Hf₀.₅Zr₀.₅O₂ (polar orthorhombic, Pca2_1) co-doped with Al on 6.25% and Sc on 6.25% of cation sites, with charge-compensating vacancies on 3.12% of the O sublattice, zero stress, single Hf₁₄Zr₁₄Al₂Sc₂O₆₂ SQS, homogeneous polarization switching via Pbcm, O ions crossing the cation planes
functional: PBEsol
remark: not checked against measurements; a more distorted form of the stress-free polar phase is lower
energy barrier for polarization reversal: 131.8 meV per formula unit
energy difference between the reversed and initial states at fixed dopant positions: 12.5 meV per formula unit
switched charge density along c divided by two (Ps): 73.6 μC/cm²

a-SiO₂ with a surface OH coverage of 4.1 per nm², (cyclopentadienyl)tris(dimethylamido)hafnium adsorbed on a full inhibitor layer of acetic acid (bound by AcOH + OH* → C2H3O2* + H2O; 3.4 per nm²), slab cell with a surface area of 1.45 nm²
functional: r²SCAN+rVV10
remark: one patch of a glass that a learned potential made; the slab has a lower form
d_min(H_molecule–O_inhibitor): 2.41 Å
precursor Hf height relative to the top of the undisturbed layer (highest heavy atom): 1.4 Å
Bader net charge of the adsorbate: 0.03 e